We ran rigid-ion Morse (force field) on cubic tin(IV) oxide (space group No. 205) (+1% strain applied along the [111] axis) (remark: without LO-TO splitting) and found that its top zone-centre optical mode is 772 1/cm. Experimentally, unstrained SnO2 (rutile, P42/mnm) has a highest zone-centre phonon of 782 cm⁻¹ (single crystal, B2g). We ran DFT (PBEsol) on Au2CdGeS3Se (space group No. 8) (remark: without LO-TO splitting) and found that its top zone-centre optical mode is 361 1/cm. We ran DFT (PBEsol) on CdZn2S3 (space group No. 119) (remark: without LO-TO splitting) and found that its top zone-centre optical mode is 317 1/cm. We ran r2SCAN meta-GGA on FrNa2AsO4 (space group I-42m) (remark: without LO-TO splitting) and found that its top zone-centre optical mode is 788 1/cm. When Rh2ZnIn (space group No. 123) (+2% (110) biaxial strain) is calculated with DFT-LDA (remark: without LO-TO splitting), the top zone-centre optical mode is 219 1/cm. We ran DFT (PBEsol) on Ni2In3 (space group P-3m1) (+1% biaxial strain in the (11-20) plane) (remark: without LO-TO splitting) and found that its top zone-centre optical mode is 203 1/cm. We ran DFT (PBEsol) on Li3H3I2ClBr3 (space group No. 8) ((001) in-plane biaxial strain of +1%, no out-of-plane cell relaxation) (remark: without LO-TO splitting) and found that its top zone-centre optical mode is 2392 1/cm. When MgNbVO2F8 (space group Cm) (+3.6% uniaxial strain along [100], other dimensions held) is calculated with HSE06+D3(BJ) (remark: without LO-TO splitting), the top zone-centre optical mode is 1177 1/cm. We ran DFT (PBEsol) on Sn2PbSi5 (space group P-42m) (-2.25% uniaxial strain along [001], other dimensions held) (remark: without LO-TO splitting) and found that its top zone-centre optical mode is 434 1/cm. When strontium hafnium oxide (space group No. 63) (-1.5% (001) biaxial strain) is calculated with DFT (PBEsol) (remark: without LO-TO splitting), the top zone-centre optical mode is 733 1/cm. We ran r2SCAN meta-GGA on GaAlS3 (space group No. 9) (uniaxial strain ∥ [001]: +1.5%, transverse dimensions constant) (remark: without LO-TO splitting) and found that its top zone-centre optical mode is 500 1/cm. We ran PET-MAD-S 1.6 (machine-learned potential) on B2 nickel monoaluminide (uniaxial strain ∥ [110]: +2%, transverse dimensions constant) (remark: without LO-TO splitting) and found that its top zone-centre optical mode is 305 1/cm. When MgTiAuZn (space group No. 216) (fixed MgZrAuZn cell) is calculated with HSE06 hybrid DFT (remark: without LO-TO splitting), the top zone-centre optical mode is 228 1/cm. We ran DFT (PBEsol) on VNi (space group P21/m) (-0.8% uniaxial strain along [010]) (remark: without LO-TO splitting) and found that its top zone-centre optical mode is 311 1/cm. When Heusler TiCo2Al (+1% strain applied along the [110] axis) is calculated with DFT (PBEsol) (remark: without LO-TO splitting), the top zone-centre optical mode is 354 1/cm. We ran DFT (PBEsol) on Al3PAsSb (space group No. 156) (+1.6% (11-20) biaxial strain) (remark: without LO-TO splitting) and found that its top zone-centre optical mode is 410 1/cm. When CdZn2In2O6 (space group No. 160) (under 10 GPa pressure) is calculated with DFT (PBEsol) (remark: without LO-TO splitting), the top zone-centre optical mode is 727 1/cm. When Ba2Y2AsP (space group No. 74) (fixed Ba2Sc2AsP cell) is calculated with DFT (PBEsol) (remark: without LO-TO splitting), the top zone-centre optical mode is 256 1/cm. When Pd3TeSe5 (space group No. 156) (fixed Pt3TeSe5 cell) is calculated with rVV10 (remark: without LO-TO splitting), the top zone-centre optical mode is 203 1/cm. We ran DFT (PBEsol) on InGa2NAs2 (space group Imm2) (remark: without LO-TO splitting) and found that its top zone-centre optical mode is 434 1/cm. We ran MACE-MPA-0 (machine-learned potential) on Ta3WCo2 (space group No. 42) (-1.5% (001) biaxial strain) (remark: without LO-TO splitting) and found that its top zone-centre optical mode is 247 1/cm. We ran DFT (PBEsol) on Mg4RhPd2Au (space group No. 166) (uniaxial strain ∥ [0001]: +2%, transverse dimensions constant) (remark: without LO-TO splitting) and found that its top zone-centre optical mode is 294 1/cm. We ran DFT (PBEsol) on Sn3Pb3S2Se4 (space group No. 5) (+1% (010) biaxial strain) (remark: without LO-TO splitting) and found that its top zone-centre optical mode is 189 1/cm. When Ba2LuPO6 (space group No. 225) is calculated with BEEF-vdW (remark: without LO-TO splitting), the top zone-centre optical mode is 715 1/cm.